Calculated properties

optB86b-vdW gives a sheet of TaPt2SSe5 (Cm) (2 layers) a N(E) within ~0.2 eV of E_F of 0.466 states/eV per atom.

BEEF-vdW predicts that neutral V_Ge in Ba1 Ge2 Pd1 (R-3m, No. 166) (52-atom cell, chemical potentials of the pure elements) (remark: doubtful: it includes the strain energy of another functional's geometry) has an E_f of 1.0 eV.

PBEsol gives the (11-20) surface of TaMoN2 (P-6m2) (5.7 Å film) a calculated E_g of 0.0 eV.

optB88-vdW gives the (110) surface of S1 Sb4 Sc5 (I4/mmm, No. 139) (11.4 Å thin film) a work function Φ of 4.3 eV.

PBEsol+DMFT gives Ir3 Ni1 (Fmmm, No. 69) a largest screened d-shell local moment in the paramagnetic phase of 0.200 μB, a maximum short-time (τ = 0) d-shell moment of 1.066 μB and a m*/m_band of 1.226.

r²SCAN+SOC gives In_Ti in L12 TiRh3 (site fraction 1/8) a N(E) within ~0.4 eV of E_F of 0.837 states/eV per atom.

HSE06 predicts that O7 Sc2 V2 (C2/m, No. 12) has a calculated largest energy gap near the Fermi level of 2.573 eV, a calculated energy of the lowest unoccupied state relative to the highest occupied state of 1.289 eV and a largest on-site spin moment of 0.872 μB.

SOGGA predicts that a neutral Mg vacancy (site 3 of 3) in Mg2ZnO3 (Cmmm) (48-atom cell, from the pure elements) (remark: doubtful: it includes the strain energy of another functional's geometry) has an E_f of 7.2 eV.

r2SCAN gives the (11-20) surface of Na4CdAs2 (R-3m) (10.2 Å film) a valence band maximum below the vacuum level of 3.7 eV.

HSE06 gives a (11-20) slab of Cl6 Cr1 Rb1 V1 (~9 Å thick, outermost Cl replaced by F) (remark: doubtful: the cells may differ in a second way, such as a distortion that only some of them made, so their differences needn't come from the stated change) a conduction band minimum below the vacuum level of 4.2 eV.

HSE06 predicts that Bi_Si in Lu2 O7 Si2 (C2/m, No. 12) (site fraction 1/8) has an a-axis length of 6.796 Å, a b-axis length of 8.973 Å, a cell length c of 4.807 Å, an average distance from the dopant site to its 4 nearest neighbors of 2.049 Å and a per-atom volume change ΔV/V_0 of 2.881 %.

r²SCAN+D3(BJ) gives Al1 B6 In1 N6 P2 (C2, No. 5) (remark: doubtful) a hole eff. mass (directional harmonic avg.) of 2.277 m_0.

PBEsol gives neutral Li_i in Cd2 Mg1 O5 Zn2 (I-4m2, No. 119) (50-atom cell, chemical potentials of the pure elements) an E_f of -1.4 eV.

SOGGA11 predicts that BaSrMn2F12 (R-3m) (remark: doubtful: it includes the strain energy of another functional's geometry) has an E_f of -2.7 eV per atom.

mBJ predicts that Sb substituting for Mg (4-fold site) in Mg2TiO4 (P4122) (1 in 8) has a total spin moment per cell of 1 μB and a largest on-site spin moment of 0.449 μB.

HSE06 gives Ga1 In2 N3 (Cc, No. 9) a median of the energy distribution of optical transitions of 6.532 eV.

PET-OMat-S (machine-learned potential) predicts that Fe2 Ga1 Ni1 (P4/mmm, No. 123) has an E_f of -0.2 eV per atom.

SCAN gives Pb_Hf in 1T-HfSe2 (P-3m1, No. 164) (site fraction 1/9) (remark: doubtful: it includes the strain energy of another functional's geometry) an energy of substitution of 4.8 eV.

PBEsol predicts that As_Sn (8-fold site) in Ba1 Pt1 Sn3 (I4mm, No. 107) (site fraction 1/15) has a N(E) within ~0.4 eV of E_F of 0.345 states/eV per atom.

r2SCAN predicts that the (100) surface of Hf1 Sc1 Sn1 (P4/nmm, No. 129) (8.4 Å thin film) has a N(E) within ~0.2 eV of E_F of 0.956 states/eV per atom.

SevenNet-l3i5 (machine-learned potential) predicts that the (010) surface of Nb2TiC3 (C2/m) (14.0 Å film) has a surface energy per unit area of 2.7 J m⁻².

r2SCAN predicts that neutral V_Nb in Cr2 Nb1 W1 (P4/mmm, No. 123) (supercell size: 32 atoms) has a N(E) within ~0.4 eV of E_F of 0.816 states/eV per atom.

PBEsol predicts that Sr2NbSbO7 (Cm) has an E_f of -2.6 eV per atom.

PBEsol gives the (100) surface of Co3NiCu3 (I4mm) (5.0 Å film) a surface energy per unit area of 2.3 J m⁻².

rVV10 gives Al1 Ga1 Se2 (Cm, No. 8) (remark: doubtful: it relaxed to a cell whose proportions differ from the given one's by over 8%) a hole eff. mass (directional harmonic avg.) of 0.245 m_0, a polycrystalline shear modulus in the Voigt-Reuss-Hill approximation of 16.70 GPa, a Young's modulus (Voigt–Reuss–Hill average) of 42.43 GPa, a frequency of the highest optical mode at Γ in the computed cell of 375.4 cm⁻¹, an energy relative to the composition-weighted average of GaSe and AlSe in their R-3m forms of -19.62 meV atom⁻¹ and a ν_VRH of 0.270.

HSE12s gives the (100) surface of Co2 Ni3 Pt2 (C2/m, No. 12) (12.0 Å thin film) (remark: doubtful: the run may have ended in a false, metastable or unconverged electronic or spin state) a work function Φ of 4.1 eV.

HISS gives neutral Ga_Ti (6-fold site) in Ga1 Sb2 Ti5 (I4/mcm, No. 140) (supercell size: 32 atoms) a N(E) within ~0.4 eV of E_F of 0.453 states/eV per atom.

PET-OMat-S (machine-learned potential) gives Pt2 Rh5 (I4/mmm, No. 139) an E_f of 0.0 eV per atom.

LDA predicts that Ga_Ta in S2 Ta1 (R-3m, No. 166) (site fraction 1/8) (remark: doubtful: it includes the strain energy of another functional's geometry) has an energy of substitution of 2.5 eV.

PBEsol predicts that the (001) surface of Ni1 Sb2 (Pa-3, No. 205) (6.2 Å thin film) has a surface energy per unit area of 0.7 J m⁻².

LDA predicts that the (101) surface of Mg1 Ni1 Sc1 (P4/mmm, No. 123) (9.1 Å thin film) has a N(E) within ~0.2 eV of E_F of 0.791 states/eV per atom.

PBEsol predicts that a neutral Pd vacancy (site 1 of 2) in Pd6InSb (P-6m2) (24-atom cell) has a N(E) within ~0.4 eV of E_F of 0.445 states/eV per atom.